Computed values

Within DFT (LDA), BaGd (Pm-3m, No. 221) ((001)-plane biaxial strain: +1%) is found to have a V/N of 38.6 Å3/atom.